Calculated properties

[HSE06] 4H-CSi, chlorine–titanium complex (Cl_{C}–Ti_{Si}), 4H polytype, charge +1, spin 1, on the quasi-cubic site of C and the quasi-cubic site of Si, about Cs symmetry, nucleus: Si with 4 C at 1.89 to 1.90 Å and 1 Si at 2.62 Å, 5.75 Å from the atom with the most spin, mean of 2 alike (remark: the ground state is unsure; the isotropic part lacks core polarization): isotropic hyperfine interaction with the ²⁹Si nucleus = -8.58 MHz, b(²⁹Si) (A∥ = a + 2b) = -0.84 MHz
[HSE06] α-quartz O2Si (P3221), aluminum–lithium complex (Al_{Si}–Li_{i}), charge +1, spin 1/2, about C1 symmetry, nucleus: Si with 4 O at 1.59 to 1.69 Å, 1.69 Å from the atom with the most spin (remark: HSE06, which gave the structure, may spread the hole too far; the isotropic part lacks core polarization): isotropic hyperfine interaction with the ²⁹Si nucleus = 29.2 MHz, b(²⁹Si) (A∥ = a + 2b) = 0.61 MHz
[HSE06] diamond cubic Si, platinum–tin complex (Pt_{Si}–Sn_{Si}), charge -1, spin 1/2, about C1 symmetry, nucleus: Si with 1 Pt at 2.31 Å and 3 Si at 2.32 to 2.38 Å, 2.31 Å from the atom with the most spin (remark: sensitive to the k-mesh; rough, as it's sensitive to the k-mesh; the isotropic part lacks core polarization): isotropic hyperfine interaction with the ²⁹Si nucleus = -80.6 MHz, b(²⁹Si) (A∥ = a + 2b) = -14.7 MHz
[PBEsol on HSE06 geometries] HfSiO4 (I41/amd), Bi on Hf's site, charge 0, spin 1/2, about D2d symmetry, nucleus: Si with 4 O at 1.62 to 1.63 Å, 3.67 Å from the atom with the most spin, mean of 4 alike (remark: the isotropic part lacks core polarization): isotropic hyperfine interaction with the ²⁹Si nucleus = -7.27 MHz, b(²⁹Si) (A∥ = a + 2b) = -1.32 MHz